Formula & Symmetry & Case & Theory & Remark & Result \\
\hline
amorphous InGaZnO4 with a low mass density of 4.75 g cm⁻³ & - & 24 Zn atoms, defect-free, quenched sample 5 & DFT-r2SCAN & not checked against measurements; a learned potential made the glass & initial-state σ(ΔEB) of Zn 1s across atoms 0.29 eV; lowest Zn 1s core-electron binding energy (CEBE) shift from the site average in the initial-state picture -0.83 eV; highest initial-state Zn 1s core-level shift (CLS) with respect to the atoms' mean binding energy 0.53 eV \\
non-crystalline Al2O3 with 7.2 surface OH groups per square nanometer & - & reaction C4H11Si* + H* → C4H10 + H2Si* at a full inhibitor layer of butylsilane (bound by SiH3(nBu) + H* → SiC4H11* + H2; 2.7 per nm²), 1.11 nm² cell & optB88-vdW//r²SCAN+rVV10 & r2SCAN+rVV10 missed its lab check on layers' densities and losses; one patch of a glass that a learned potential made; the slab has a lower form & kinetic barrier 1.73 eV; ΔE_rxn (adsorbed products) -0.55 eV; overall reaction energy to the desorbed, non-interacting products 0.25 eV; energy cost of desorbing the volatile by-product 0.80 eV \\
stacking fault on (1 1 0) with displacement vector 1/4[1 -1 1] in C11b WSi2 & - & - & r²SCAN + Landauer transport & this method missed its lab check on pure metals' clean boundaries; sensitive to the cell, as the crystal has few channels & RA 27.5 fΩ m²; electron reflection coefficient R (mean) 78.4 %; areal Landauer conductance 0.02846 ×10¹⁵ S/m² \\
gas-phase reaction NbCl4(OH) → NbCl4 + OH & - & - & ωB97M-V//PBE0-D3(BJ) & not checked against measurements & BDE at 298 K 333.5 kJ/mol; ΔG (298 K, 1 bar) 287 kJ/mol; ΔG (500 K, 1 bar) 256 kJ/mol; ΔG (700 K, 1 bar) 227 kJ/mol \\
Pt & Fm-3m, no. 225 & freestanding 3.05-nm-thick (110)-oriented thin film, 22 atomic layers, 300 K, current along [001] & PBEsol + non-self-consistent spin-orbit coupling & not checked against measurements & G_ball/W (ΔEF = -0.2 eV) 43.1 G₀/nm; G_ball/W (ΔEF = -0.1 eV) 44.2 G₀/nm; G_ball/W (ΔEF = +0.1 eV) 38.8 G₀/nm; G_ball/W (ΔEF = +0.2 eV) 37.4 G₀/nm \\
C15 Ir2La & - & r2SCAN structure & r²SCAN + Boltzmann transport with a constant mean free path & this method missed its lab check; the bands' parts of the mean Hall coefficient nearly cancel, so unequal scattering could change even its sign & ordinary Hall effect (OHE) coefficient at 295 K (weak field, negative for electrons) -3.09 ×10⁻¹⁰ m³/C \\
WF6 adsorbed on bare CoSi2(111), ending in a Si-Co-Si trilayer & - & coverage 0.91 per nm², intact & vdW-DF2 & not checked against measurements; at best metastable, as a reacted form is lower in r2SCAN+rVV10 & binding energy to the surface (negative if bound) -0.37 eV \\
the gas-phase dissociative ionization e⁻ + CuCp(NMe3) → Cu(NMe3) + Cp⁺ + 2 e⁻ & - & - & ωB97M-V//ωB97X-D3(BJ) & not checked against measurements & thermodynamic threshold energy at 0 K 11.63 eV \\
cleavage of COOH* into CO* and OH* on PtSi(011) terminated by Si (axis convention b < a < c) & - & - & RPBE//rev-vdW-DF2 & not checked against measurements & reaction energy relative to isolated adsorbed species, without coadsorbate interactions -0.76 eV \\
CoCl2 + B → CoCl + BCl reaction with all species adsorbed on Co(0001) & - & - & r²SCAN+rVV10//rev-vdW-DF2 & this method puts whole depositions too far uphill & reaction energy relative to isolated adsorbed species, without coadsorbate interactions -0.35 eV \\
CH3C(CH2)NH2(ads) → CH2C(CH2)NH2(ads) + H(ads) on Ni-terminated δ-Ni2Si(100) (axes b < a < c) & - & - & r²SCAN+rVV10//rev-vdW-DF2 & not checked against measurements & reaction energy relative to isolated adsorbed species, without coadsorbate interactions 0.24 eV \\
HF-assisted Si-O hydrolysis step in aqueous etching of SiO2 (modeled by the Si(OH)3-OSiH3 cluster) & - & 3 further explicit waters, etchant at 1 mol/L, associative path & ωB97M-V/SMD//B3LYP-D4 & this method missed its lab check & ΔE(IM3, adduct) relative to separated reactants 6.1 kJ/mol; ΔE_elec of TS4 (Si–O cleavage) vs. separated reactants 7.1 kJ/mol; electronic energy of the product complex relative to the isolated reactants -35.1 kJ/mol \\
wurtzite GaN with Y on 4.17% of the cation sites & - & stress-free, one quasi-random Ga46Y2N48 cell, uniform polarization reversal through the layered hexagonal structure & r²SCAN+rVV10 & - & volume per cation at the transition state 22.62 Å³; c/a ratio at the transition state 1.412; calculated bandgap energy (at the transition state) 1.83 eV \\
P-doped 3C-SiC (F-43m, 7.6×10²⁰ cm⁻³, 1.56% of Si sites substituted) & - & periodic array of neutral dopants, at the undoped r2SCAN lattice, no spin-orbit coupling & DFT-r2SCAN & not checked against measurements & Fermi energy measured from the bottom of the conduction band in the dopant-free host with as many added electrons and a uniform neutralizing background 0.422 eV \\
diamond (C) & - & complex of a N substitutional and an As substitutional, in its lowest form at each charge & DD-r²SCAN & the pair may not be bound & lowest diagonal component of the elastic dipole tensor in its principal axes, for charge state +2 and a Fermi level at the valence band edge (positive if it swells the crystal) 29.3 eV; P2 (principal elastic dipole components ordered P1 ≤ P2 ≤ P3, positive = expansive), q = +2, EF = E_VBM 32.6 eV; largest principal value of the elastic dipole tensor in charge state +2 with the Fermi level at the VBM (positive for lattice expansion) 32.6 eV \\
atomic N adlayer on Al-terminated θ-CuAl2(001) & - & 1.46 nm² cell & r²SCAN+rVV10//rev-vdW-DF2 & not checked against measurements; the surface itself rearranges & average formation energy per adsorbate at a coverage of 10.9 nm⁻², relative to gas-phase N2 -1.89 eV; average formation energy per adsorbate at a coverage of 13.7 nm⁻², relative to gas-phase N2 -1.64 eV \\
CH2CHCH(ads) → CHCHCH(ads) + H(ads) on the Ni(111) surface & - & - & RPBE//rev-vdW-DF2 & - & activation barrier relative to the adsorbed reactant 0.51 eV \\
MoCl4 + SiHCl3 → Mo(SiCl3)Cl3 + HCl (silylation, gas phase) & - & - & transition-state theory with Eckart tunneling on ωB97M-V//ωB97X-D3(BJ) (ωB97X-V for some structures) & not checked against measurements & decadic logarithm of the reaction rate constant in cm³ per molecule per second at 100 °C in the high-pressure limit -36.8; decadic logarithm of the reaction rate constant in cm³ per molecule per second at 200 °C in the high-pressure limit -32.1; decadic logarithm of the reaction rate constant in cm³ per molecule per second at 300 °C in the high-pressure limit -29.0; decadic logarithm of the reaction rate constant in cm³ per molecule per second at 400 °C in the high-pressure limit -26.7 \\
β-Si3N4(0001) with 6.0 NH2 and 6.0 NH per nm² & - & band of the N-H stretch of hydrogen-bonded NH bonded to two Si (one mode per cell) at the reacting site after the step N-H* + SiH3(NiPr2) → N-SiH3* + HNiPr2, 1.5 nm² cell & r²SCAN+rVV10 & such values missed their lab check in r2SCAN+rVV10; the product may have lower forms; rough for a hydrogen-bonded group & band position with Morse anharmonic correction 3223 cm⁻¹ \\
H-covered Si(001)-2×1, with one P atom just under the site & - & reaction H* + H* → H2(g) (recombinative desorption) at neighbouring atoms of two dimers in one row (Si-H and Si-H), 2.36 nm² cell & rev-vdW-DF2//r²SCAN+rVV10 & not checked against measurements & energy change of reaction, final state = separated products 1.12 eV; reaction energy to the adsorbed products, before desorption 1.08 eV; energy needed to release the adsorbed product into the gas phase 0.05 eV \\
Al3YN4 & Cm, no. 8 & Cr at the Al position, an ordered alloy, on the 2a site with 4 N neighbours at a mean 1.95 Å & DD-RSH-CAM & less sure for a partly filled d or f shell; this method missed its lab check & charge-state transition level (+1/0) referenced to the VBM 1.65 eV; charge-state transition level (+1/0) under the CBM 2.62 eV; charge-state transition level (0/-1) referenced to the VBM 2.98 eV; charge-state transition level (0/-1) under the CBM 1.29 eV \\
bond scission in adsorbed C2H4 to give 2 CH2* on Ru(10-11) & - & - & optB88-vdW//rev-vdW-DF2 & the same calculation in rev-vdW-DF2 missed its lab check & activation barrier relative to the adsorbed reactant 0.84 eV; apparent activation barrier, referenced to the gas-phase reactant -0.67 eV \\
gas-phase reaction SnMe3(OtBu) → SnMe2(OtBu) + Me & - & - & a collision-limit estimate on CCSD(T)//PBE0-D3(BJ) & not checked against measurements & upper bound on log10(k∞/s⁻¹) at 200 °C -13.5; upper bound on log10(k∞/s⁻¹) at 300 °C -7.9; upper bound on log10(k∞/s⁻¹) at 400 °C -4.0 \\
an isolated pair of neutral N and Sr atoms & - & lowest electronic state found, relative to the separate atoms & scalar-relativistic ωB97M-V & not checked against measurements & E_int at R = 0.45 Å 781.4 eV; E_int at R = 0.5 Å 581.4 eV; E_int at R = 0.6 Å 340.7 eV; E_int at R = 0.7 Å 204.7 eV; E_int at R = 0.8 Å 121.6 eV; E_int at R = 0.9 Å 71.73 eV \\
Ti2N & P4_2/mnm, no. 136 & Pt at the N position, rich limits set by the pure elements or spontaneous vacancies, ignoring other compounds & DFT-r2SCAN & not checked against measurements & Pt impurity formation energy in the Ti-rich limit, referenced to bulk Pt 2.25 eV; Pt impurity formation energy in the N-rich limit, referenced to bulk Pt 6.65 eV \\
SnAuCu & I4/mmm, no. 139 & - & PBEsol + Boltzmann transport & the same calculation in r2SCAN missed its lab check & a-axis phonon-limited resistivity at 373 K 11.0 uOhm cm; ρc(373 K), phonon-limited 18.7 uOhm cm; phonon-limited electrical resistivity at 373 K, averaged over directions 12.7 uOhm cm \\
BN & F-43m & interstitial O, charge +1, 1 unpaired electron, no free-carrier scattering, 1e20 defects/cm³ & r²SCAN + T-matrix and Boltzmann transport & this method missed its lab check on dopants that give free carriers; the defect's scattering is probably a little low; leaves out scattering by the defect's spin or reorientation & lattice thermal conductivity (LTC) at T = 200 K 872 W m-1 K-1; lattice thermal conductivity (LTC) at T = 400 K 343 W m-1 K-1; lattice thermal conductivity (LTC) at T = 600 K 269 W m-1 K-1 \\
B33 NiTi & - & axes a < c < b & RPBE + Boltzmann transport with electron-phonon scattering & the same calculation in r2SCAN missed its lab check on Hall coefficients for a constant mean free path & initial slope dρ_H/dB of the ordinary Hall resistivity for B ∥ a at 295 K (negative if electron-like) -8.32 ×10⁻¹⁰ m³/C; ordinary low-field Hall coefficient RH for B ∥ b at 295 K (negative for electrons) 0.112 ×10⁻¹⁰ m³/C; low-field ordinary Hall coefficient RH at 295 K for B ∥ c -4.89 ×10⁻¹⁰ m³/C; ordinary RH at 295 K (low-field limit, directional average, negative if electron-like) -4.37 ×10⁻¹⁰ m³/C; 295 K Hall mobility calculated from directional means (phonon scattering only) 12 cm²/Vs \\
cleavage of the Si-H bond in SiF3-H by aqueous F⁻ & - & 3 further explicit waters, etchant at 1 mol/L, associative path & PBE0-D3(BJ)/SMD//B3LYP-D4 & this method missed its lab check; the change with temperature is unreliable & per-bond log10 TST rate (rate in s⁻¹) for 1 M etchant at T = 80 °C 2.6 \\
fluorine substituting for oxygen in amorphous indium gallium zinc oxide (In:Ga:Zn = 1:1:4) & - & at an O site originally bonded to Ga at 1.82 Å, Zn at 1.89 Å, Zn at 1.92 Å & HSE06 (relaxed in HSE06) & a learned potential made the glass; not checked against measurements; one site in one model & reaction energy for filling the oxygen vacancy with ½F2 (charge state 0 → +1, Fermi level at the CBM, negative if favorable) -4.31 eV; reaction energy for filling the oxygen vacancy with ½F2 (charge state +2 → +1, Fermi level at the CBM, negative if favorable) -5.01 eV \\
C54 TiSi2 & - & complex of a Ti monovacancy and Al at the Ti position, in the lowest form on its migration path & DFT-r2SCAN & a rival form or path lies close; not checked against measurements & lowest principal value of the force dipole tensor (positive when it dilates the crystal) -6.8 eV; median of the three elastic dipole tensor eigenvalues (positive when the crystal tends to expand) -0.7 eV; largest eigenvalue of the defect force-dipole tensor (positive when the defect expands the lattice) 2.0 eV \\
formation of [Zn(C7H5O2)(H2O)5]⁺ from [Zn(H2O)6]²⁺ and C7H5O2⁻ with release of H2O in aqueous solution & - & ligand, in any protonation state: benzoate & r²SCAN-D4/SMD//B3LYP-D4 with 12 explicit outer waters & the same calculation in ωB97M-V/SMD missed its lab check; the method's mean absolute error on like measurements is 1.9 log units & log10 of the association constant at 25 °C 4.2 \\